First-principles data

According to r²SCAN+rVV10, a free-standing (011) film of 4 cation layers cut from polar orthorhombic (Pmn21) HfO2 (indexed on a 3.4 × 5.1 × 3.8 Å cell, bare, faces named by its polarization as cut) (remark: not checked against measurements) has an E(parent bulk) − E(monoclinic P21/c bulk) of 109.9 meV per cation.
According to r²SCAN on r²SCAN+rVV10 geometries, a vacuum-separated Hf0.5Zr0.5O2 (111) slab containing 2 cation planes and constructed from the nonpolar orthorhombic structure (space group Pbcn) (clean slab, Hf and Zr on alternating planes, indexed to a 4.9 × 5.7 × 5.2 Å bulk cell) (remark: not checked against measurements) has an E(parent bulk) − E(monoclinic P21/c bulk) of 107.4 meV per cation.
According to r²SCAN+rVV10, a free-standing (100) slab of tetragonal (P42/nmc) ZrO2 with 8 cation layers (indexing cell: 3.6 × 3.6 × 5.2 Å, supercell: 1×2, surfaces: bare) (remark: not checked against measurements) has an E(parent bulk) − E(monoclinic P21/c bulk) of 60.9 meV per cation.